First-principles data

pristine (001) facet of C54-type TiSi$_2$, surface Ti atom (bonded to 8 Si, and to C of the adsorbate; level with the adsorbate-free surface's top heavy atom) beside intact adsorbed C2H6, at a coverage of 0.64/nm² by RPBE ΔSCF on r²SCAN+rVV10 geometries (remark: its lab check passed, but had no case like this; the thin slab distorts; the surface is metastable, as it has a lower form; its calibration, in a metal, may not carry over) → core-level Ti 2p3/2 binding energy (from the Fermi level, calibrated to one measured line) 453.89 eV
gas-phase reaction NiHBr⁻ → NiH + Br⁻ by ωB97M-V//ωB97X-D3(BJ) (remark: not checked against measurements) → dissociation energy at 0 K 2.12 eV
cubic Si (space group Fd-3m, #227), (210) slab, 18.2 Å thick slab, stepped cut, 6.66 × 10.18 Å surface cell, γ = 103° by r²SCAN (remark: may be a surface state) → depth of the highest filled level below the vacuum level 5.20 eV
perovskite SrTiO$_3$/CaTiO$_3$ (111) superlattice, P21 phase, stress-free 1/3 cation-layer sequence, a ≤ b ≤ c along the pseudocubic axes by r²SCAN+rVV10 (remark: not checked against measurements; functionals disagree on how polar it is; omits the quantum motion that keeps real SrTiO3 non-polar) → mean polar displacement of Ti along a 0.000 Å, mean polar displacement of Ti along b 0.028 Å, mean polar displacement of Ti along c 0.028 Å
fcc Ir(111) under a graphene monolayer, surface cell area 102 Å² by r²SCAN + Boltzmann transport (remark: this method missed its lab check) → diffuseness 1 - p of electron scattering (share of drift momentum lost, 0 if specular) 0.510, added resistivity times thickness per surface of a thick film 2.99 μΩ cm nm
an isolated pair of neutral Na atoms, lowest electronic state found by scalar-relativistic r²SCAN → highest occupied orbital energy (0.8 Å apart) -4.44 eV, highest occupied orbital energy (0.9 Å apart) -3.98 eV, highest occupied orbital energy (1 Å apart) -3.90 eV, highest occupied orbital energy (1.1 Å apart) -3.85 eV, highest occupied orbital energy (1.2 Å apart) -3.80 eV, highest occupied orbital energy (1.3 Å apart) -3.76 eV
a-Al$_2$O$_3$ with an OH site density of 7.2 sites/nm², reaction O-H* + GaMe3 → O-GaMe2* + CH4 (GaMe3 = trimethylgallium) at a full inhibitor layer of aniline (bound by aniline + OH* → C6H6N* + H2O; 4.5 per nm²), less one molecule per cell,, supercell area of 1.11 nm² by ωB97M-V//r²SCAN+rVV10 (remark: not checked against measurements; one patch of a glass that a learned potential made; the slab has a lower form) → reaction energy (from the separated reactants to the adsorbed products) -1.26 eV, reaction energy (from the separated reactants to the separated products) -1.06 eV
monoclinic InGaZnO$_4$ (space group P2/m, #10), nearest-neighbor $\mathrm{Sn_{In}}$–$\mathrm{V_{O}}$ pair, in the cation-ordered cell, at the In site with 6 O nearest neighbours (average bond 2.19 Å) and the O site with 3 In and 1 Zn nearest neighbours (average bond 2.12 Å), spin moment 1 μB for charge +2 and 0 μB for charge +1 by HSE (remark: one charge is never the lowest (negative U); the pair isn't bound at some charges; such barriers missed their lab check, and real ones can be far lower) → Marcus capture barrier (electron capture at charge +2) 0.00 eV, classical capture barrier from the configuration-coordinate curves (hole capture at charge +1) 0.23 eV, Marcus capture barrier (hole capture at charge +1) 0.24 eV
4H-SiC (space group P63mc), P on C's site next to interstitial H, in its lowest form at each charge by r²SCAN (remark: not checked against measurements) → lowest principal value of the elastic dipole (positive if it expands the crystal) (charge 0) 19.4 eV, middle principal value of the elastic dipole (positive if it expands the crystal) (charge 0) 19.8 eV, highest principal value of the elastic dipole (positive if it expands the crystal) (charge 0) 22.0 eV
gas-phase ion-pair formation e⁻ + BH2(OEt) → BH2⁻ + OEt⁺ (rearranged) + e⁻ by CCSD(T)//ωB97X-D3(BJ) (remark: not checked against measurements; a ground state's spin is unsure) → thermochemical threshold energy at 0 K 12.08 eV
Mo(110) (clean surface), reaction Hf(OiPr)4 → C12H27HfO4* + H* (by C-H scission; Hf(OiPr)4 = tetraisopropoxohafnium), supercell area of 1.54 nm² by r²SCAN+rVV10 (remark: this method missed its lab check on barriers) → activation barrier (from the adsorbed state) 0.63 eV, transition-state energy (relative to the separated reactants) -3.09 eV
cubic Ag (space group Fm-3m, #225), free-standing (111) slab, 0.47 nm thick,, 2-layer slab at 300 K, current in the [10-1] direction by r²SCAN (remark: not checked against measurements) → ballistic conductance per width 5.95 G₀/nm, ballistic conductance per cross-sectional area 0.972 ×10¹⁵ S/m², ratio to the bulk's ballistic conductance per area 1.07, ratio to the bulk's conductivity (at the same constant relaxation time) 1.05
the gas-phase dissociation Ti(NH2)(NMe2)⁺ → Ti(NMe2)⁺ + NH2 by ωB97M-V//ωB97X-D3(BJ) (remark: not checked against measurements) → dissociation energy at 0 K 3.88 eV
SiF$_3$I on Si-terminated Mo$_3$Si(110) by optB88-vdW//rev-vdW-DF2 (remark: the same calculation in rev-vdW-DF2 missed its lab check) → adsorption energy (negative if bound) -0.55 eV, formation energy (against HF(g), SiH4(g), HI(g) and H2(g)) -5.15 eV
Au adatom on a freestanding SnO monolayer by rev-vdW-DF2 (remark: not checked against measurements) → formation energy when neutral (from fcc Au) 1.58 eV
β-Ga$_2$O$_3$ (C2/m) with 8.33% Ce occupancy of the Ga sublattice (N_Ce = 3.2×10²¹ cm⁻³), neutral dopants periodically arranged on sites with 6-fold oxygen coordination, undoped lattice constants from r2SCAN, SOC omitted by TASK on r²SCAN geometries (remark: not checked against measurements; dopant states pin the Fermi level, so the carrier count is an estimate; the valence band edge is ill-defined) → shift on doping of the lowest level into which the valence band edge splits (majority spin) -0.100 eV, spectral weight of the lowest level into which the valence band edge splits (majority spin) 42 %, shift on doping of the second-lowest level into which the valence band edge splits (majority spin) -0.044 eV, spectral weight of the second-lowest level into which the valence band edge splits (majority spin) 35 %
*CH$_3$C(C)CHC(CH$_3$)CHO → *CH$_3$C(C)CC(CH$_3$)CHO + *H over Ru(10-11) by rev-vdW-DF2 → C-H distance in the transition state (breaking bond) 1.50 Å, magnitude of the transition state's imaginary frequency (rigid slab) 867 cm-1, net Bader charge on the adsorbate in the transition state -1.35 e, zero-point correction to the forward barrier -0.12 eV
La,Ce-codoped polar orthorhombic (Pca2_1) ZrO$_2$ with La on 12.5% and Ce on 6.25% of the cation sites and compensating vacancies on 3.12% of the O sites, cell and ions relaxed to zero stress, single Zr$_{26}$La$_4$Ce$_2$O$_{62}$ SQS cell by HSE (remark: not checked against measurements; the polar phase is strongly distorted) → mean optical permittivity 4.64
Ge, $\mathrm{F_{i}}$ defect, ground-state structure at each charge state q by DD-r²SCAN → relaxation volume (charge +1, Fermi level at the valence band top) 18.2 Å³, relaxation volume (charge +1, Fermi level at the conduction band bottom) 26.0 Å³, slope of the formation energy with tensile biaxial strain in the (001) plane (charge +1, Fermi level at the valence band top, minimum over orientations) -110 meV/%, slope of the formation energy with tensile biaxial strain in the (001) plane (charge +1, Fermi level at the valence band top, maximum over orientations) -109 meV/%, slope of the formation energy with tensile strain under uniaxial stress along [110] (charge +1, Fermi level at the valence band top, minimum over orientations) -91 meV/%, slope of the formation energy with tensile strain under uniaxial stress along [110] (charge +1, Fermi level at the valence band top, maximum over orientations) -16 meV/%
2×1 dimer-reconstructed (100) face of Si$_{0.5}$Ge$_{0.5}$, with one H bonded to each dimer atom, once it has adsorbed 1.6 × 10¹⁴ O cm⁻², cell area 1.23 nm² by HSE06//r²SCAN+rVV10 (remark: a rebuilt layer, which a real surface needn't reach; one random arrangement of the alloy; r2SCAN+rVV10 missed its lab check on level shifts) → highest occupied level of the slab (relative to vacuum) -5.33 eV, lowest unoccupied level of the slab (relative to vacuum) -3.37 eV
monoclinic (P21/c) ZrO$_2$ with Ga on 12.5% of cation sites and F on 6.25% of anion sites, cell and ions relaxed to zero stress, single Zr$_{28}$Ga$_4$O$_{60}$F$_4$ SQS cell by GGA-PBEsol → mean static permittivity (at fixed strain) 19.8, lowest principal static permittivity (at fixed strain) 17.5, middle principal static permittivity (at fixed strain) 20.5, highest principal static permittivity (at fixed strain) 21.2
SiHMe3 adsorbed on TiN(111), with a full layer of NH in the places of the next N, adsorbed as the whole molecule, 1.08 per square nanometre by r²SCAN+rVV10 (remark: not checked against measurements; an idealized termination) → adsorption energy (negative if bound) -0.45 eV
hexagonal RhB (space group P6$_3$/mmc, #194) by GGA-PBEsol (remark: not checked against measurements) → electron-phonon coupling constant λ 0.162, transport electron-phonon coupling constant λ_tr (along a) 0.179, transport electron-phonon coupling constant λ_tr (along c) 0.153, logarithmic average phonon energy ω_log 24.1 meV
TaC (space group Fm-3m), Ni migration by the vacancy mechanism, on Ta's site, paired with a vacancy of Ta by PBEsol on r²SCAN geometries (remark: not checked against measurements; a lower path may be missing; activation energies built on it missed their lab check) → migration barrier (in all three dimensions) 3.98 eV, top of the highest hop in which the guest moves (above the lowest guest-vacancy pair) 0.52 eV